Formula	Space group	System	Theory	Remark	Result
O3-NaCoO2	R-3m, no. 166	(11-20) facet, 4.3 Å film	DFT (PBEsol)	-	calculated band gap Eg 0.00 eV
Ti2Nb	I4/mmm, no. 139	(001) facet, 17.5 Å film	r2SCAN meta-GGA	-	workfunction 3.35 eV
SrPt2InSb	P2_1/m, no. 11	-	r²SCAN+SOC	doubtful: it includes the strain energy of another functional's geometry	formation energy -0.84 eV atom⁻¹
Li2TlAsS4	I-42m, no. 121	-	r2SCAN meta-GGA	-	calculated largest gap near EF 1.659 eV; calculated highest occupied to lowest unoccupied eigenvalue gap 1.659 eV